Crystal & Space group & System & Functional & Remark & Calculated band gap [eV] \\
\hline
CoNi5 & #65 & - & HSE06 & - & 0.00 \\
NiCu & #141 & - & PBEsol+SOC & - & 0.00 \\
AuAsS2 & #8 & - & OFR2 & doubtful: the gap is so narrow that the bands may be crossed or inverted & 0.09 \\
SrMgS2O8 & #164 & - & LDA & - & 5.72 \\
AuCuHgGeS4 & #82 & - & HISS+SOC & - & 1.21 \\
Pd2P & #225 & in the Cu2P lattice & r2SCAN & - & 0.00 \\
CaAg2La & #225 & in the CaMg2La lattice & OFR2 & - & 0.00 \\
Ag2Zn2AlGaTe6 & #1 & pressure: 6 GPa & PBEsol+D3(BJ) & - & 0.52 \\
Li3Tl2Br5 & #12 & -0.5% isotropic strain within the (001) plane & HSE06 & - & 3.93 \\
Sn3Sb2Se6 & P-31m & - & HSE06 & - & 0.00 \\
LaInSi & Pmmm & - & HSE06 & - & 0.00 \\
InNbO4 & #13 & - & DD-RSH-CAM & - & 6.02 \\